First-principles data

r2SCAN+D3(BJ) predicts that Pd3Ta2S8 in P-3m1 has a heat of formation of -0.76 eV per atom.

MACE-MPA-0 (machine-learned potential) gives YFeGe2 in #63 a heat of formation of -0.48 eV per atom.

MACE-MPA-0 (machine-learned potential) predicts that TaAl3 in Fm-3m has a heat of formation of 0.28 eV per atom. In the lab, TaAl3 (I4/mmm) shows a formation enthalpy of -95.3 kJ/mol (298 K, Knudsen effusion mass spectrometry).

DFT-PBEsol gives Ga4Al3As7 in #146 a heat of formation of -0.36 eV per atom.

DFT-PBEsol gives Cs2SnBr4I2 in I4/mmm a heat of formation of -1.33 eV per atom.

optB88-vdW gives Pt5NiAs in P4/mmm (remark: doubtful: it includes the strain energy of another functional's geometry) a heat of formation of -0.07 eV per atom.

PET-MAD-S 1.6 (machine-learned potential) gives Na3AsS4 in Pmn21 a heat of formation of -0.90 eV per atom.

DFT (LDA) gives BaCoCu2 in #166 (remark: doubtful: it includes the strain energy of another functional's geometry) a heat of formation of 0.25 eV per atom.

RPA@PBEsol predicts that VCo2Ge in Fm-3m (remark: doubtful: it includes the strain energy of another functional's geometry) has a heat of formation of -0.22 eV per atom.

PET-OMAD-S (machine-learned potential) predicts that Ga4Al3N7 in #160 has a heat of formation of -0.68 eV per atom.

rev-vdW-DF2 predicts that Fe3Pt in #10 has a heat of formation of -0.03 eV per atom.

DFT-r2SCAN predicts that Al2BP2As in #119 has a heat of formation of -0.35 eV per atom.